Calculations on substitutional Al (on Si) at the (131) twin interface in Strukturbericht C54 TiSi₂ (coverage of 1.37 solute atoms per nm², with c the longest axis and a the shortest) with r2SCAN (remark: not checked against measurements) yield a most-stable-site segregation energy, bulk TiSi₂ same-site reference, negative when bound of -0.21 eV.